First-principles data

| Crystal | Space group | Case | experiment | Functional | Result |
|---|---|---|---|---|---|
| SrSe | R3m | - | SrSe (phase not stated): smallest direct gap 4.47 eV (2 K, at X) | GW (G₀W₀@HSE06) | calculated lowest direct band-gap energy E_dir 4.125 eV |
| GaKSe2 | C2/c, #15 | +2.4% biaxial strain in the (001) plane, other dimensions held | - | r2SCANh | calculated lowest direct band-gap energy E_dir 3.490 eV |
| NbO5V | Ama2, #40 | +3.6% biaxial strain in the (001) plane, other dimensions held | - | HSE06 | calculated lowest direct band-gap energy E_dir 3.318 eV |
| Mg4O5Zn | I4/m, #87 | +1.5% biaxial strain in the (100) plane | - | HSE06 | calculated lowest direct band-gap energy E_dir 5.503 eV |
| O5PTa | P4/nmm, #129 | at 20 GPa | - | LAK | calculated lowest direct band-gap energy E_dir 5.265 eV |
| AsGa3PSb | P3m1, #156 | - | - | HISS | calculated lowest direct band-gap energy E_dir 0.630 eV; reciprocal of the direction-averaged inverse hole effective mass 0.200 m_0 |
| half-Heusler PdSnZr | - | +2% biaxial strain in the (111) plane, other dimensions held | - | r2SCAN | calculated lowest direct band-gap energy E_dir 1.189 eV |
| BiSc3SeTe5 | Cm, #8 | +2% biaxial strain in the (100) plane | - | HSE06 | calculated lowest direct band-gap energy E_dir 1.345 eV |